Within r²SCAN, an O vacancy with added H near the interface of amorphous HfO2 on amorphous Al2O3 (5.5 Å into the amorphous HfO2 from interface 1) (remark: one site in one model; a lower structure may be missing; the passivant doesn't stay bonded at the defect; includes a wider rearrangement of the stack; an unsure charge correction; not checked against measurements) is found to have a binding energy (positive if bound) relative to interstitial H 5.8 Å into the amorphous HfO2 (Fermi level at the VBM of amorphous HfO2) of -0.14 eV and a binding energy (positive if bound) relative to interstitial H 5.8 Å into the amorphous HfO2 (Fermi level at mid-gap of amorphous HfO2) of -0.14 eV.